Computed values

- wurtzite aluminum nitride, magnesium substituting for aluminum next to yttrium substituting for aluminum, charge +1, spin 1, about C1 symmetry, nucleus: Al with 4 N at 1.86 to 1.90 Å, 3.66 Å from the atom with the most spin: r²SCAN on HSE06 geometries quadrupole coupling constant CQ(²⁷Al) 4.04 MHz, spin-up minus spin-down electron count in the atom's Voronoi cell -0.005 electrons
- alpha-aluminum oxide (R3̄c), hafnium substituting for aluminum next to yttrium substituting for aluminum, charge 0, spin 1/2, about C3 symmetry, nucleus: Al with 6 O at 1.84 to 2.01 Å, 3.53 Å from the atom with the most spin, mean of 3 alike: PBEsol on HSE06 geometries quadrupole coupling constant CQ(²⁷Al) -3.76 MHz, spin-up minus spin-down electron count in the atom's Voronoi cell 0.001 electrons